Computed values

[r2SCAN with the gap of HSE06, with independent particles] rock-salt PbSe (space group Fm-3m): k_film(365 nm) = 4.44, film RI at 365 nm = 2.93
[r2SCAN with the gap of HSE06, with independent particles] Hf2IrPtSnBi (space group Pmm2, orthorhombic): k_film(365 nm) = 2.68, film RI at 365 nm = 4.31
[r2SCAN, with independent particles] W2CuGaAl4 (space group Pmm2, orthorhombic): k_film(365 nm) = 2.70, film RI at 365 nm = 3.98
[r2SCAN with the gap of HSE06, with independent particles] SbSiSe3 (space group R-3): k_film(365 nm) = 2.26, film RI at 365 nm = 4.09
[r2SCAN, with independent particles] Ca3ThGe4 (space group Pmm2): k_film(365 nm) = 2.62, film RI at 365 nm = 2.79
[r2SCAN with the gap of HSE06, with independent particles] MgNbVIr3Sb3 (space group Cm, monoclinic): k_film(365 nm) = 2.55, film RI at 365 nm = 4.06
[r2SCAN, with independent particles] Ru3OsGa4Al4 (space group P4mm): k_film(365 nm) = 2.48, film RI at 365 nm = 4.04
[r2SCAN with the gap of HSE06, with independent particles] CaBeAlSiAs (space group P3m1, trigonal): k_film(365 nm) = 1.66, film RI at 365 nm = 4.29